Within PBEsol ΔSCF on r²SCAN+rVV10 geometries, an N atom (in C6H19HfN4; bonded to H, N and Hf; accepting an H bond from O) of the adsorbed product of the step O-Hf(NEtMe)3* + N2H4 → O-Hf(NEtMe)2(NHNH2)* + HNEtMe (earlier: Hf(NEtMe)4 binds at O-H and loses NEtMe as HNEtMe) on α-cristobalite SiO2(101) surface with 4.9 single silanol groups per nm² (θ = 0.61 nm⁻²) (remark: not checked against measurements; the product may have lower forms) is found to have a ΔBE(N 1s) vs. N bonded to 2 H and N in N2H4(g) of -1.42 eV.

Within HSE06 ΔSCF on r²SCAN geometries, interstitial O in beta-Si3N4 [P63/m] (charge 0, atom: N with 1 O at 1.52 Å and 3 Si at 1.78 to 1.87 Å, 1.5 Å from the defect) (remark: such values missed their lab check) is found to have a N 1s core-level shift relative to the same site in the perfect crystal of 2.38 eV and a N 1s XPS chemical shift vs. the mean of all nitrogen sites in the defect-free crystal of 2.48 eV.